Calculated properties

- orthorhombic KLi2AuO2 (Imm2): PBE volume 16 Å³/atom
- Sr2SnTiO6 (P4/mmm): PBE density 5.556 g/cm³, mean distance to the nearest neighbour 2.147 Å, lattice constant a 4.036 Å, lattice constant c 8.034 Å, mean distance from the Sn site to its 6 nearest neighbours 2.039 Å